ZrTa$_2$C$_2$ (Immm)
functional: r2SCAN meta-GGA
unscreened free-carrier plasma energy ħω_p: 4.44 eV
minimum unscreened plasma energy over polarizations: 3.19 eV
lowest plasmon energy ħω_pl: 21.78 eV
opaque-surface solar absorptance α$_{sol}$: 48 %
visible light transmission (VLT) through a 10 nm film: 26 %
width of the photon-energy range with hyperbolic dispersion: 0.00 eV

CaCu4Al2 (I4/mmm)
functional: r2SCAN meta-GGA
unscreened free-carrier plasma energy ħω_p: 5.71 eV
minimum unscreened plasma energy over polarizations: 5.04 eV
lowest plasmon energy ħω_pl: 13.40 eV
Q$_{LSP}$ (−ε′/ε″) at 633 nm: 0.74
opaque-surface solar absorptance α$_{sol}$: 32 %
visible light transmission (VLT) through a 10 nm film: 32 %

YV$_2$Al$_{20}$ (Fd-3m)
functional: r2SCAN meta-GGA
unscreened free-carrier plasma energy ħω_p: 2.75 eV
lowest plasmon energy ħω_pl: 16.50 eV
Q$_{LSP}$ (−ε′/ε″) at 633 nm: 0.42
opaque-surface solar absorptance α$_{sol}$: 28 %
visible light transmission (VLT) through a 10 nm film: 14 %
avg. Im ε$_{inter}$ for λ from 800 to 2500 nm: 91

NbNi$_5$Zn$_4$ (P4/mmm)
functional: r2SCAN meta-GGA
unscreened free-carrier plasma energy ħω_p: 5.11 eV
minimum unscreened plasma energy over polarizations: 4.97 eV
lowest plasmon energy ħω_pl: 13.90 eV
Q$_{LSP}$ (−ε′/ε″) at 633 nm: 0.49
opaque-surface solar absorptance α$_{sol}$: 36 %
visible light transmission (VLT) through a 10 nm film: 29 %